Simulation summary

Formula	Symmetry	Case	Functional	Result
La2O2BrI	P4mm	-	r2SCAN+D3(BJ)	lattice constant a 4.131 Å; lattice constant c 8.422 Å; density 5.968 g/cm³; mean distance to the nearest neighbour 2.716 Å; mean distance from La to its 4 nearest neighbours 2.388 Å
tetragonal CuNiP	P4/nmm, #129	-	vdW-DF3-opt1	density of states within about 0.2 eV of the Fermi level 0.634 states/eV per atom
cubic Pt7Te	Fm-3m, #225	-	optB88-vdW	formation energy 0.07 eV/atom
Ti3NbC2	R-3m	-	DFT (LDA)	formation energy -0.68 eV/atom
Ga3Al3TeSe2S3	P31m	+1% biaxial strain in the (0001) plane	DFT (LDA)	calculated smallest direct gap 1.244 eV
PtRh2	I4/mmm	-	PET-MAD-S 1.6 (machine-learned potential)	shear modulus (Hill average) 123.2 GPa; Young's modulus (Hill average) 315.9 GPa; elastic constant C11 409.8 GPa; elastic constant C12 135.8 GPa; elastic constant C13 179.1 GPa; elastic constant C33 367.0 GPa
chalcopyrite CuBS2	-	-	rev-vdW-DF2	volume 14.2 Å³/atom
monoclinic Zn6Te5S	Cm, #8	(001) plane strained biaxially by +1%	r2SCAN+D3(BJ)	calculated smallest direct gap 1.097 eV